Mo3Si (#223), Cl incorporated on the Si sublattice by RPBE (remark: not checked against measurements) -> defect formation energy relative to the lowest-energy Cl site at the Mo-rich limit where a native defect becomes spontaneous 0.00 eV, defect formation energy relative to the lowest-energy Cl site at the Si-rich limit where a native defect becomes spontaneous 2.32 eV, formation energy above that of the most favorable Cl site, for chemical potentials at the middle of their allowed range 0.59 eV
gaseous MoCp2H, name: bis(cyclopentadienyl)hydridomolybdenum by binary-encounter-Bethe (BEB) theory on Hartree-Fock orbitals with an ωB97M-V threshold (remark: not checked against measurements; Hartree-Fock's electronic state may differ from DFT's) -> ionization rate constant Kiz for Maxwellian electrons at Te = 2 eV 1.8e-15 m³/s, ionization rate constant Kiz for Maxwellian electrons at Te = 3 eV 9.7e-15 m³/s, ionization rate constant Kiz for Maxwellian electrons at Te = 5 eV 4.8e-14 m³/s, ionization rate constant Kiz for Maxwellian electrons at Te = 10 eV 2.1e-13 m³/s
HCOOH adsorbed on bare Ge(100), with buckled dimers (p(2×2)), coverage 0.78 per nm², intact by ωB97M-V//r2SCAN+rVV10 (remark: the same calculation in r2SCAN+rVV10 missed its lab check) -> E_ads (negative for stable adsorption) -0.91 eV
gas-phase ion-pair formation e⁻ + WCl5(OMe2) → WCl4(OMe2)⁺ + Cl⁻ + e⁻ by B2GP-PLYP-D3(BJ)//ωB97X-D3(BJ) (remark: not checked against measurements) -> thermodynamic threshold (T = 0 K) 6.66 eV
H2O adsorbate on a bare β-Si3N4(10-10) slab, adsorbed without dissociation, 0.76/nm² by ωB97M-V//r2SCAN+rVV10 (remark: not checked against measurements) -> E_ads (negative for stable adsorption) -1.51 eV
rutile GeO2, pair made of the Ge vacancy and the O vacancy, charge -2, atom: O with 2 Ge at 1.74 to 1.76 Å, 2.0 Å from the defect by HSE06 ΔSCF on r2SCAN geometries (remark: such values missed their lab check) -> O 1s BE shift vs. pristine crystal -2.47 eV
perovskite BaTiO3 with 3 Ti replaced by Sn in a supercell of 8 formula units, one fully relaxed SQS supercell, Cm symmetry, apc ≤ bpc ≤ cpc by r2SCAN+rVV10 (remark: this method missed its lab check) -> a-axis soft-mode frequency 233 cm^-1, soft-mode frequency along the b axis 254 cm^-1, frequency of the soft mode polarized along c 254 cm^-1, Δε_soft/ε_ion along a 0.12, relative contribution of the soft mode to the lattice dielectric constant along b 0.29, soft-mode fraction of the ionic dielectric constant along c 0.29
the gas-phase dissociative electron attachment e⁻ + SnCl2(CO) → SnCl2⁻ + CO by PBE0-D3(BJ)//ωB97X-D3(BJ) (remark: not checked against measurements) -> thermodynamic threshold (T = 0 K) -1.40 eV
the reaction Ni(CH2CHCH2)* + H* → Ni* + CH3CHCH2* on Ni-terminated δ-Ni2Si(100) (axes b < a < c) by rev-vdW-DF2 (remark: this method missed its lab check; the saddle is only one stage's, and another may be higher; DFT didn't follow the whole path) -> activation barrier from reactants adsorbed at infinite separation 0.44 eV
complex of InH(CH3)2 with BH2CH3 formed when In(CH3)3 and BH3 exchange ligands in the gas phase, in the singlet electronic state by PW6B95-D3(BJ)//ωB97X-D3(BJ) (remark: not checked against measurements) -> relative enthalpy at 298 K (vs. separated reactants) -154.1 kJ mol⁻¹
bare, unpassivated NiSi(010) (space group No. 62, Pnma setting, b shortest), surface Ni atom (bonded to H and 4 Si, and to Si of the adsorbate; 0.2 Å above the adsorbate-free surface's top heavy atom; one of 2 alike) beside intact adsorbed Si2H6, adsorbed at a surface density of 0.89 × 10¹⁴ per cm² by PBEsol ΔSCF on r2SCAN+rVV10 geometries (remark: its lab check passed, but had no case like this; the thin slab distorts; the surface is metastable, as it has a lower form; at best metastable, as a reacted form is lower) -> ΔBE(Ni 2p3/2) vs. the substrate peak -0.24 eV
gas-phase reaction Al(N(CH3)2)2(CH3) → AlH(N(CH3)2)(CH3) + CH3NCH2 by r2SCAN-D4//PBE0-D3(BJ) (remark: the same calculation in ωB97M-V missed its lab check) -> reaction enthalpy at 298 K 171.2 kJ mol⁻¹
amorphous oxide of Ga and Zn in the atomic ratio 1:5, O atom (bonded to 4 Zn; 2.81 Å from the defect) at an O vacancy holding two H (charge +2; as one H on metal and a hydroxyl; the missing O was bonded to 4 Zn; nearest metals Zn at 2.1 Å, Zn at 2.2 Å, Zn at 2.3 Å, Zn at 2.8 Å and Zn at 3.7 Å) by r2SCAN (remark: such values missed their lab check; a learned potential made the glass) -> ¹⁷O quadrupole coupling constant (C_Q) 2.68 MHz, asymmetry parameter η of the electric field gradient tensor 0.35
decomposition of surface-bound CCCC to 2 surface-bound C2 fragments on cobalt/silicon-terminated CoSi(100) by rev-vdW-DF2 -> TS bond distance of the cleaving C–C bond 2.10 Å, magnitude of the imaginary frequency at the transition state in the rigid-slab approximation 411 cm^-1, net adsorbate charge at the transition state from Bader analysis -3.44 e, ΔZPE‡ (forward) -0.04 eV
gas-phase reaction MoOBr3 → MoOBr2 + Br by a collision-limit estimate on PBE0-D3(BJ) with Lindemann falloff (remark: not checked against measurements) -> upper-limit log10 k (k in s⁻¹) at 300 °C with 100 Pa of N2 as bath gas -9.1
amorphous phase of In-Ga-Zn-O with 1:1:2 cation stoichiometry, H atom (of a hydroxyl; nearest O at 1.033 and 1.51 Å; its O has Ga at 1.88 Å (which has 4 O), Zn at 2.03 Å (3 O), In at 2.30 Å (6 O)) at interstitial H (charge -1; as a hydroxyl; nearest metals Ga at 2.3 Å, Zn at 2.4 Å, Zn at 2.5 Å, Ga at 2.6 Å and In at 2.8 Å) by r2SCAN (remark: such values missed their lab check, which had only other elements; a learned potential made the glass; metals trap two of the electrons, and in HSE06 such forms are almost never as stable as charge +1; includes a lasting rearrangement of the glass) -> nuclear quadrupole coupling constant C_Q of ²H 0.128 MHz, asymmetry parameter η of the electric field gradient tensor 0.03
gas-phase reaction ScCp2(NMe2) → ScCp2 + NMe2 by CCSD(T)//PBE0-D3(BJ) (remark: not checked against measurements) -> BDE at 298 K 338.3 kJ mol⁻¹
pristine Cu(111) against a methylated amorphous SiO2 model of SiOCH bearing 2.8 Si-CH3 and 1.4 OH groups per nm², initial uptake of bis(ethylcyclopentadienyl)ruthenium after the inhibitor diethyl sulfide (100 Pa; a layer with a one-molecule gap in each cell wherever it stays), p_precursor = 10 Pa by transition-state theory on rev-vdW-DF2//r2SCAN+rVV10 (no better than guessing on published processes) (remark: this method missed its lab check on sticking probabilities; first steps on ideal surfaces, not a film's selectivity; one patch of a glass that a learned potential made; the limits are for a further step that takes 1 s or no time; the slab may have a lower form; this approach missed its lab check on selectivity; uptake on Cu(111) is rough; uptake on SiOCH may be too high) -> lower bound on the uptake rate on Cu(111) relative to that on SiOCH at 150 °C, as log10 12.1, lower bound on the uptake rate on Cu(111) relative to that on SiOCH at 250 °C, as log10 11.2, lower bound on the uptake rate on Cu(111) relative to that on SiOCH at 350 °C, as log10 8.9, upper limit of the common logarithm of the uptake rate on Cu(111) divided by that on SiOCH, 150 °C 17.2, upper limit of the common logarithm of the uptake rate on Cu(111) divided by that on SiOCH, 250 °C 13.0, upper limit of the common logarithm of the uptake rate on Cu(111) divided by that on SiOCH, 350 °C 10.4
wurtzite Al0.75Sc0.25N with Ca on 8.33% of the cation sites and Ti on 8.33% of the cation sites, stress-free, one quasi-random Al28Sc12Ti4Ca4N48 cell by HSE06 (remark: not checked against measurements) -> a-axis lattice constant 3.304 Å, c lattice parameter 5.015 Å
the aqueous cleavage of the Si-Si bond of SiH(SiH3)(OH)-SiH3 (a cluster model of silicon) by HF, 3 further explicit waters, etchant at 1 mol/L, an alternative to the lowest path found, associative path by ωB97M-V/C-PCM//B3LYP-D4 (remark: this method missed its lab check) -> Gibbs free energy barrier at 25 °C (largest rise from the reactants or any preceding minimum) 100.3 kJ mol⁻¹
sandwich of non-crystalline SiO2 between tungsten (110) slabs enriched in oxygen by 1.8 atoms per nm², Si atom (bonded to 2 O at 1.68 to 1.70 Å, 1 Si at 2.39 Å and 2 W at 2.52 to 2.74 Å; 2.0 Å into the amorphous SiO2 from the electrode's outer plane) in a stack by r2SCAN (remark: one small model of the interface; the stack has a lower, rebuilt form) -> silicon net charge from Bader partitioning of the ground-state density 1.68 e, core-hole-induced increase in on-site electron occupation for bands within about 1 eV of EF 0.05
the aqueous equilibrium [Ag(H2O)4]⁺ + C3H3N2⁻ ⇌ [Ag(C3H4N2)(OH)] + 3 H2O, ligand, in any protonation state: pyrazole by PBE0-D3(BJ)/SMD//B3LYP-D4 with 12 explicit outer waters (remark: the same calculation in ωB97M-V/SMD missed its lab check; the method's mean absolute error on like measurements is 2.2 log units) -> base-10 logarithm of the binding constant K at 25 °C 8.7
Si–Si bond-breaking reaction in H2O solution between HF and an edge Si(OH)F-Si unit of the H-saturated Si10 cage representing a silicon (100) facet, 3 added explicit waters, c(etchant) = 1 mol/L, along the associative path by ωB97M-V/SMD//B3LYP-D4 (remark: this method missed its lab check) -> ΔEel(separated reactants → reactant complex) -37.3 kJ mol⁻¹, relative electronic energy of TS1 (Si–F formation and 2 H transfers, separated reactants taken as zero) -23.1 kJ mol⁻¹, ΔE_elec of the first intermediate (adduct) vs. separated reactants -40.9 kJ mol⁻¹, ΔEel(TS2, Si–Si cleavage) vs. separated reactants -7.3 kJ mol⁻¹, Eel(INT2, bond cleaved, new group on the center) − Eel(separated reactants) -11.2 kJ mol⁻¹, electronic energy of the third transition state (2 hydrogen transfers) with respect to the isolated reactants -0.6 kJ mol⁻¹
(0001)-oriented wurtzite AlN between shorted (110)-oriented molybdenum electrodes, single-domain film of 6 cation layers, sharp interfaces, bcc Mo electrodes strained to the film lattice by PBEsol on r2SCAN+rVV10 geometries (remark: not checked against measurements; the film is so thin that its interfaces distort its middle) -> through-thickness electric field in the film (positive along P, negative against it) 4.9 MV/cm